DFT results

DFT-PBEsol run on wurtzite-stannite Cu2CdSiS4, under 5 GPa finished: minimum optical phonon frequency ω_min at the Γ point (imaginary modes negative) = 41.99 cm⁻¹
DFT-r2SCAN run on GaAlN2 (Pmmn), +3% shear strain between [010] and [001] finished: minimum optical phonon frequency ω_min at the Γ point (imaginary modes negative) = 168.4 cm⁻¹, mean κ_lat (T = 300 K) = 17.86 W/(m K), directionally averaged lattice thermal conductivity at room temperature without isotope scattering = 17.97 W/(m K)
r2SCAN+D3(BJ) run on Pd5SnSe2 (I4/mmm), -1.5% biaxial strain parallel to (001) finished: minimum optical phonon frequency ω_min at the Γ point (imaginary modes negative) = 65.69 cm⁻¹
MACE-MPA-0 (machine-learned potential) run on Cd2SnPbGe2P2As2 (P1), +1.6% biaxial strain in the (100) plane finished: minimum optical phonon frequency ω_min at the Γ point (imaginary modes negative) = 28.23 cm⁻¹
MACE-MPA-0+D3(BJ) (machine-learned potential) run on HOF (P212121), under 2 GPa (remark: doubtful: it relaxed to a cell whose proportions differ from the given one's by over 8%) finished: minimum optical phonon frequency ω_min at the Γ point (imaginary modes negative) = 94.10 cm⁻¹
MEAM (force field) run on CrMn2Ni (Fm-3m), +1.2% biaxial strain in the (001) plane finished: minimum optical phonon frequency ω_min at the Γ point (imaginary modes negative) = 149.3 cm⁻¹
MACE-MPA-0 (machine-learned potential) run on RuAl5 (Pmmm) finished: minimum optical phonon frequency ω_min at the Γ point (imaginary modes negative) = 114.5 cm⁻¹
PET-OMat-S (machine-learned potential) run on CsBaBr3 (Pnma) finished: minimum optical phonon frequency ω_min at the Γ point (imaginary modes negative) = 17.02 cm⁻¹